HSE06 on r2SCAN geometries gives an O atom (bonded to 1 Ga and 3 Zn; 2.93 Å from the defect) at interstitial H (charge -1; as H on metal; nearest metals Zn at 1.7 Å, Zn at 1.9 Å, Zn at 2.3 Å, Zn at 2.8 Å and Zn at 3.0 Å) in amorphous Ga-Zn oxide (Ga:Zn = 1:1) (remark: such values missed their lab check; a learned potential made the glass; usually not the lowest form at this charge; includes a lasting rearrangement of the glass) a C_Q (e²qQ/h) of ¹⁷O of 2.38 MHz.

LAK on r2SCAN geometries gives an O atom (bonded to 2 In and 1 Ga; 3.95 Å from the defect) at an O vacancy (charge 0; the missing O was bonded to 3 In and 1 Zn; nearest metals In at 1.7 Å, Zn at 2.0 Å, In at 2.5 Å, In at 2.9 Å and In at 2.9 Å) in amorphous InGaZnO4 with a low mass density of 5.53 g cm⁻³ (remark: such values missed their lab check; a learned potential made the glass) a C_Q (e²qQ/h) of ¹⁷O of 4.50 MHz.

HSE06 on r2SCAN geometries predicts that an O atom (bonded to 3 Ga; 3.47 Å from the defect) at interstitial H (charge -1; as H on metal; nearest metals Ga at 1.6 Å, Ga at 2.6 Å, Ga at 3.1 Å, Ga at 3.2 Å and Ga at 3.3 Å) in amorphous indium gallium oxide with an atomic In:Ga ratio of 1:5 (remark: such values missed their lab check; a learned potential made the glass; usually not the lowest form at this charge) has a C_Q (e²qQ/h) of ¹⁷O of -4.59 MHz.

HSE06 on r2SCAN geometries predicts that an O atom (bonded to 1 In and 2 Ga; 3.15 Å from the defect) at an O vacancy (charge +2; the missing O was bonded to 2 In, 1 Ga and 1 Zn; nearest metals In at 2.1 Å, In at 2.3 Å, Ga at 2.4 Å, Zn at 2.9 Å and Ga at 3.3 Å) in amorphous In-Ga-Zn oxide (In:Ga:Zn = 3:1:2) (remark: such values missed their lab check; a learned potential made the glass; includes a lasting rearrangement of the glass) has a C_Q (e²qQ/h) of ¹⁷O of 4.78 MHz.

LAK on r2SCAN geometries predicts that an O atom (bonded to 2 In and 1 Ga; 1.96 Å from the defect) at an O vacancy (charge +2; the missing O was bonded to 1 In and 2 Ga; nearest metals Ga at 1.8 Å, Ga at 2.2 Å, In at 2.7 Å, Ga at 3.5 Å and Ga at 3.5 Å) in amorphous indium gallium oxide with an atomic In:Ga ratio of 1:2 (remark: such values missed their lab check; a learned potential made the glass; includes a lasting rearrangement of the glass) has a C_Q (e²qQ/h) of ¹⁷O of 5.16 MHz.

LAK on r2SCAN geometries predicts that an O atom (bonded to 3 In and 1 Zn; 2.44 Å from the defect) at interstitial H (charge -1; as a hydroxyl; nearest metals In at 2.3 Å, Zn at 2.4 Å, In at 2.5 Å, Zn at 2.5 Å and In at 2.7 Å) in amorphous 4:1:1 indium-gallium-zinc oxide (remark: such values missed their lab check; a learned potential made the glass; it may ionize in a larger cell; metals trap two of the electrons, and in HSE06 such forms are almost never as stable as charge +1) has a C_Q (e²qQ/h) of ¹⁷O of 1.68 MHz.

r²SCAN predicts that an O atom (bonded to 3 Ga; 3.01 Å from the defect) at interstitial H (charge +1; as a hydroxyl; nearest metals Ga at 2.3 Å, Ga at 2.6 Å, Ga at 2.7 Å, Ga at 2.8 Å and Ga at 2.9 Å) in Ga2O3 in the amorphous phase (remark: such values missed their lab check; a learned potential made the glass; includes a lasting rearrangement of the glass) has a C_Q (e²qQ/h) of ¹⁷O of 6.14 MHz and an electric field gradient asymmetry parameter of 0.67.

HSE06 on r2SCAN geometries gives an O atom (bonded to 2 In and 1 Ga at 1.79 to 2.12 Å) in amorphous In-Ga-Zn oxide (In:Ga:Zn = 2:2:1) (defect-free, quenched sample 4) (remark: such values missed their lab check; a learned potential made the glass) a C_Q (e²qQ/h) of ¹⁷O of 5.93 MHz.

r²SCAN gives an O atom (bonded to 2 Ga and 1 Zn; 3.96 Å from the defect) at interstitial H (charge -1; as a hydroxyl; nearest metals Zn at 2.4 Å, Ga at 2.4 Å, Ga at 2.9 Å, Ga at 3.1 Å and Ga at 3.6 Å) in amorphous gallium zinc oxide with an atomic Ga:Zn ratio of 5:1 (remark: such values missed their lab check; a learned potential made the glass; metals trap two of the electrons, and in HSE06 such forms are almost never as stable as charge +1; includes a lasting rearrangement of the glass) a C_Q (e²qQ/h) of ¹⁷O of 5.00 MHz and an electric field gradient asymmetry parameter of 0.84.

LAK on r2SCAN geometries predicts that an O atom (bonded to 4 In at 2.17 to 2.32 Å) in amorphous In-Ga-Zn oxide (In:Ga:Zn = 2:1:1) (defect-free, quenched sample 3) (remark: such values missed their lab check; a learned potential made the glass) has a C_Q (e²qQ/h) of ¹⁷O of -2.75 MHz.

LAK on r2SCAN geometries gives an O atom (bonded to 1 In, 1 Ga and 1 Zn; to 1 In, 2 Ga and 1 Zn without the defect; 2.72 Å from the defect) at an O vacancy (charge +2; the missing O was bonded to 1 In and 2 Ga; nearest metals Ga at 2.0 Å, In at 2.4 Å, Ga at 2.6 Å, Zn at 2.6 Å and In at 3.2 Å) in amorphous 1:2:1 indium-gallium-zinc oxide (remark: such values missed their lab check; a learned potential made the glass; includes a lasting rearrangement of the glass) a C_Q (e²qQ/h) of ¹⁷O of 5.04 MHz.

LAK on r2SCAN geometries predicts that an O atom (bonded to 3 In; 3.16 Å from the defect) at an O vacancy (charge 0; the missing O was bonded to 2 In and 2 Zn; nearest metals In at 1.4 Å, Zn at 2.2 Å, Zn at 2.6 Å, Zn at 2.6 Å and In at 2.7 Å) in amorphous In-Ga-Zn oxide (In:Ga:Zn = 5:1:6) (remark: such values missed their lab check; a learned potential made the glass) has a C_Q (e²qQ/h) of ¹⁷O of 4.37 MHz.

r²SCAN predicts that an O atom (neighbours Ga at 1.83 Å (which has 4 O), Ga at 1.87 Å (4 O), Ga at 2.02 Å (6 O); 3.39 Å from the defect) at an O vacancy (charge +2; the missing O was bonded to 1 In and 2 Ga; nearest metals Ga at 2.6 Å, In at 2.7 Å, Ga at 3.1 Å, Ga at 3.3 Å and Zn at 3.4 Å) in amorphous 1:4:1 indium-gallium-zinc oxide (remark: such values missed their lab check; a learned potential made the glass; includes a lasting rearrangement of the glass; the sign means little, as η is near 1) has a C_Q (e²qQ/h) of ¹⁷O of -3.45 MHz and an electric field gradient asymmetry parameter of 0.91.

LAK on r2SCAN geometries predicts that an O atom (bonded to 2 In and 2 Zn at 1.96 to 2.20 Å) in amorphous 1:1:4 indium-gallium-zinc oxide (pristine structure from quench run 3) (remark: such values missed their lab check; a learned potential made the glass) has a C_Q (e²qQ/h) of ¹⁷O of -2.45 MHz.

LAK on r2SCAN geometries predicts that an O atom (bonded to 1 In, 1 Ga and 2 Zn; to 1 In, 1 Ga and 3 Zn without the defect; 3.38 Å from the defect) at an O vacancy (charge 0; the missing O was bonded to 1 In and 2 Ga; nearest metals Ga at 1.6 Å, Ga at 1.6 Å, In at 2.7 Å, Ga at 3.2 Å and Zn at 3.3 Å) in amorphous In-Ga-Zn oxide (In:Ga:Zn = 2:1:2) (remark: such values missed their lab check; a learned potential made the glass) has a C_Q (e²qQ/h) of ¹⁷O of 2.48 MHz.

LAK on r2SCAN geometries gives an O atom (bonded to 2 In and 2 Zn; 3.89 Å from the defect) at an O vacancy (charge +2; the missing O was bonded to 3 In; nearest metals In at 2.1 Å, In at 2.2 Å, In at 2.3 Å, In at 3.2 Å and In at 3.3 Å) in amorphous 3:1:1 indium-gallium-zinc oxide (remark: such values missed their lab check; a learned potential made the glass) a C_Q (e²qQ/h) of ¹⁷O of 2.47 MHz.